Calculated properties

rev-vdW-DF2 run on BaAgSeF in P4/nmm, tetragonal finished: cell volume per atom = 22.1 Å³ per atom
r2SCAN run on MnScGaS4 in Imma finished: calculated energy band gap = 0.00 eV
Boltzmann equation in r²SCAN run on Fe5(PO4)4 in P-1 (remark: without scattering by spins) finished: κ_L,max/κ_L,min at 300 K (r2SCAN, BTE) = 1.34, minimum over directions of the lattice thermal conductivity κ_l at 300 K from r2SCAN Boltzmann transport = 2.21 W m-1 K-1, BTE-calculated mean phonon thermal conductivity κ_ph at 300 K using the r²SCAN functional = 2.58 W m-1 K-1
r²SCAN+U run on CoO2 in C2/m finished: calculated direct gap E_g^dir = 1.18 eV
r2SCAN run on Zn2SiSe4 in I-42m, temperature: 600, carriers: holes, doping: 19 finished: AMSET-calculated p-type mobility at 600 K along the axis with the second-highest mobility = 4 cm² V⁻¹ s⁻¹, Fröhlich scattering fraction for holes in the impurity-free crystal at 600 K = 92 %, intrinsic hole–polar-phonon scattering rate at 600 K = 258.2 per ps, hole drift mobility μ computed using AMSET at a carrier density of 10¹⁹ cm⁻³ and 600 K = 3 cm² V⁻¹ s⁻¹, electrical conductivity σ computed with AMSET for 10¹⁹ cm⁻³ hole doping at 600 K = 6 S/cm, peak thermoelectric power factor (PF) for holes along the most favorable axis calculated with AMSET at 600 K = 18.0 μW/(cm K²)
r2SCAN run on Ba2Bi3 in Immm, orthorhombic finished: energy width of the hyperbolic regime = 0.38 eV, C* = 2, L* value = 76.5, a* (CIE 1976 L*a*b*) = 2, CIE b* = 2, minimum ħω_p over polarizations = 1.01 eV
HSE06 run on Ag2CdSiTe3Se in Cm, monoclinic finished: magnetic moment = 0.00 μB/atom
r2SCAN run on LuOs2Al10 in Cmcm, orthorhombic finished: root mean square Fermi velocity = 3.21 10⁵ m/s, plasma frequency along the a axis = 1.86 eV, plasma frequency ω_p along b = 2.30 eV, c-axis plasma energy ħω_p = 2.14 eV
r²SCAN, with independent particles run on TaCuAl in Amm2, orthorhombic finished: thin-film extinction coefficient (k) at λ = 365 nm = 2.29, real part of the film's complex refractive index at 365 nm = 2.45
the Bethe-Salpeter equation for an X-ray absorption spectrum (on r²SCAN's bands) run on Tl5Nb2S4Br9 in Immm finished: σ_abs at the first S K-edge XAS peak (BSE) = 0.40 Mb
HSE06 run on Al2GeS in I-42d, temperature: 300 finished: lattice thermal conductivity along the c axis at 300 K (BTE, HSE06) = 16.48 W m-1 K-1
HSE06 run on La2CoGaO6 in C2/m finished: calculated direct gap E_g^dir = 3.68 eV
r2SCAN run on Sc4Pt3Ga in Im-3m, cubic finished: shear modulus G = 47 GPa, Young's modulus of elasticity = 125 GPa
r2SCAN run on BaLa3Se4 in P63/mmc, hexagonal finished: plasma energy ħω_p (r2SCAN) = 3.49 eV, ρ(300 K) for 8 nm × 8 nm wire from r2SCAN = 54.7 uOhm cm, phonon-limited electrical resistivity at 77 K from the Ziman formula = 8.36 uOhm cm, Drude mean free time of electrons at 300 K from the r2SCAN functional = 9.6 fs, temperature coefficient of resistivity (TCR) due to electron-phonon scattering at 300 K, calculated with r2SCAN = 0.346 % per K, maximum-to-minimum directional resistivity ratio from the r²SCAN functional = 1.66
r²SCAN+rVV10 run on LaAsP in P21/c, monoclinic finished: shear modulus G = 43 GPa, Young's modulus of elasticity = 108 GPa
Boltzmann equation in r²SCAN+D4, with Se's mass set to 32.1 run on WTeSe in P-3m1, trigonal, temperature: 300, mass of: Se, mass: 32.1 finished: average lattice thermal conductivity at 300 K (BTE, r2SCAN) with the atomic mass of one element changed = 28.22 W m-1 K-1, lattice thermal conductivity along the most conductive direction at 300 K (BTE, r2SCAN, atomic mass of one element changed) = 41.39 W m-1 K-1, r2SCAN BTE phonon thermal conductivity κ_ph in the direction of poorest heat conduction at 300 K, with one element assigned a different mass = 1.89 W m-1 K-1, ratio of maximum to minimum directional lattice thermal conductivity at 300 K from the Boltzmann transport equation with r2SCAN and an altered atomic mass for one element = 21.92, isotopically pure average lattice thermal conductivity at 300 K (r2SCAN, BTE, one element's mass changed) = 30.75 W m-1 K-1, r²SCAN BTE mode-averaged phonon linewidth normalized by frequency at 300 K with mass substitution on one element = 0.20 %